Calculated properties

1. PtSiP [P2_1/c, monoclinic]: r2SCAN meta-GGA ΔHf -0.61 eV/atom
2. SbS2 [P21/c]: r2SCAN+rVV10 ΔHf -0.20 eV/atom
3. NaLiTe [P4/nmm]: HSE06 hybrid DFT ΔHf -1.13 eV/atom
4. Rb10Pt9S14 [R3m, rhombohedral]: r2SCAN meta-GGA ΔHf -0.89 eV/atom
5. Bi5V3O15 [P1, triclinic]: r2SCAN+U ΔHf -1.90 eV/atom
6. V4ReSi3 [I4/mcm, tetragonal]: r2SCAN meta-GGA ΔHf -0.50 eV/atom
7. LuNiZnSi2 [I-4m2, tetragonal]: r2SCAN meta-GGA ΔHf -0.62 eV/atom
8. Bi2CdMnO6 [R3, rhombohedral]: r2SCAN+U ΔHf -1.49 eV/atom
9. ZnPtO3 [R3c, rhombohedral]: r2SCAN meta-GGA ΔHf -0.99 eV/atom
10. Ra2AuP [Fm-3m, cubic]: HSE06 hybrid DFT ΔHf -0.80 eV/atom
11. Hf(TeO3)2 [P21/c]: r2SCAN+rVV10 ΔHf -2.02 eV/atom
12. AgMgGaSe3 [Cm, monoclinic]: r2SCAN+rVV10 ΔHf -0.80 eV/atom